First-principles data

| compound | symmetry | theory | shear modulus μ [GPa] | modulus of elasticity [GPa] | Poisson's ratio σ | density ρ [g/cm³] | hydrostatic bulk modulus [GPa] | universal elastic anisotropy (AU) |
|---|---|---|---|---|---|---|---|---|
| Bi2InSe4 | R-3m | r2SCAN+rVV10 | 12.0 | 32.4 | 0.35 | 7.27 | 35.7 | 3.6 |
| Ba₂BiFeO₆ | Fm3̄m | r2SCAN+U | 83.8 | 210 | 0.25 | 7.47 | 141 | 0.07 |